First-principles data

ordered In₀.₅Ga₀.₅P in P3m1
functional: GGA-PBEsol
ρ: 4.508 g/cm^3
mean NN distance: 2.406 angstrom
length of lattice vector a: 3.987 angstrom
lattice parameter c: 6.594 angstrom
average of the 4 shortest interatomic distances from the P site: 2.454 angstrom

NaGaTe₂ in P4/mmm
functional: GGA-PBEsol
ρ: 5.606 g/cm^3
mean NN distance: 3.122 angstrom
length of lattice vector a: 5.745 angstrom
lattice parameter c: 3.122 angstrom
average of the 6 shortest interatomic distances from the Na site: 3.220 angstrom